the reaction AlHBr* → AlBr* + H* on Al-terminated γ-TiAl(110); harmonic transition-state theory on RPBE//rev-vdW-DF2 (remark: no saddle was found on the path); log10 of the forward rate constant in s⁻¹ (200 °C): 12.0; log10 of the forward rate constant in s⁻¹ (300 °C): 12.3; log10 of the forward rate constant in s⁻¹ (400 °C): 12.5; log10 of the backward rate constant in s⁻¹ (300 °C, per site at unit coverages): 8.4
amorphous In-Ga-Zn oxide (In:Ga:Zn = 3:1:2), O atom (bonded to 1 Ga and 2 Zn at 1.81 to 1.90 Å), defect-free, quenched sample 7; HSE06 on r2SCAN geometries (remark: such values missed their lab check; a learned potential made the glass); quadrupole coupling C_Q of ¹⁷O: 5.38 MHz
gaseous Fe(Me-amd)2, Me-amd: N,N'-dimethylacetamidinato; ωB97M(2)//PBE0-D3(BJ) (remark: a ground state's spin is unsure); energy of the triplet relative to the quintet: -12.2 kJ/mol; energy of the broken-symmetry singlet relative to the quintet: 42.6 kJ/mol
Ag in Fm-3m, interstitial O, in the lowest form on its migration path; PBEsol (remark: this method missed its lab check); relaxation volume: 12.8 Å³